Simulation summary

Within r²SCAN+D3(BJ), hexagonal BTe3O3F15 in P6_3/m, #176 (biaxially strained by -3% in the (0001) plane) is found to have a ΔE vs. the undeformed cell of 4.841 meV/atom and an average in-plane stress (tensile positive) of -2.043 GPa.

LaTiNO2 in I212121 (+2% biaxial strain in the (001) plane) was studied in DFT (r2SCAN), where its ΔE vs. the undeformed cell equals 11.45 meV/atom and its average in-plane stress (tensile positive) equals 7.525 GPa.

Within DFT (r2SCAN), y-YPS (biaxially strained by +1% in the (010) plane) is found to have a ΔE vs. the undeformed cell of 1.229 meV/atom and an average in-plane stress (tensile positive) of 1.797 GPa.

Within rev-vdW-DF2, trigonal ScGe2SbTe5 in P3m1, #156 (biaxially strained by +2% in the (0001) plane) is found to have a ΔE vs. the undeformed cell of 5.554 meV/atom and an average in-plane stress (tensile positive) of 1.513 GPa.

cubic YNiSb in F-43m, #216 (biaxially strained by +1.6% in the (001) plane) was studied in DFT (LDA), where its ΔE vs. the undeformed cell equals 7.564 meV/atom and its average in-plane stress (tensile positive) equals 3.731 GPa.

tetragonal niobium digermanide in I4/mmm, #139 (biaxially strained by +1.5% in the (001) plane) was studied in MACE-MPA-0 (machine-learned potential), where its ΔE vs. the undeformed cell equals 6.644 meV/atom and its average in-plane stress (tensile positive) equals 4.287 GPa.

Within EAM (force field), Pt3AuPd2Cu6 in I4mm (+3% biaxial strain in the (100) plane, other dimensions held) is found to have a ΔE vs. the undeformed cell of 23.11 meV/atom and an average in-plane stress (tensile positive) of 8.807 GPa.

Within SevenNet-l3i5 (machine-learned potential), LaPdInGa2 in Imm2 (+1.5% biaxial strain in the (100) plane) is found to have a ΔE vs. the undeformed cell of 2.428 meV/atom and an average in-plane stress (tensile positive) of 1.180 GPa.

Within PET-OMAD-S+D3(BJ) (machine-learned potential), cubic SnHg3S4 in P-43m, #215 (biaxially strained by +1% in the (001) plane) is found to have a ΔE vs. the undeformed cell of -0.044 meV/atom and an average in-plane stress (tensile positive) of 0.017 GPa.

trigonal Cd3Hg2Zn3S8 in P3m1, #156 (under uniaxial strain of -1.5% in the [0001] direction, other dimensions fixed) was studied in Stillinger-Weber (force field), where its ΔE vs. the undeformed cell equals 2.193 meV/atom and its uniaxial normal stress (compression negative) equals -2.085 GPa.

Within SevenNet-l3i5 (machine-learned potential), tetragonal LaY3Ag2 in P4/mmm, #123 (under uniaxial strain of +3.6% in the [110] direction, other dimensions fixed) is found to have a ΔE vs. the undeformed cell of 7.555 meV/atom and a uniaxial normal stress (compression negative) of 2.318 GPa.

Cs2ScI5 in P4/mmm (+1.5% uniaxial strain along [001], other dimensions held) was studied in LAK, where its ΔE vs. the undeformed cell equals 1.050 meV/atom and its uniaxial normal stress (compression negative) equals 0.479 GPa.